Computed values

When rhenium incorporated on the hafnium sublattice in polar orthorhombic HfO2 in Pca2_1 is calculated with r2SCAN meta-GGA, the closest rhenium–oxygen distance, charge state -5 is 2.05 Å and the displacement of Re from the lattice site in charge state -5 is 0.96 Å.